Bi4Ca4O8IBr3 in Cm
functional: r²SCAN
remark: doubtful: the k-points may have missed a band edge, or a crossing of bands
effective mass of electrons: 0.65 mₑ

TaPt2S6 in C2/m
functional: r²SCAN
remark: doubtful: it includes the strain energy of another functional's geometry
ΔEf: -0.63 eV/atom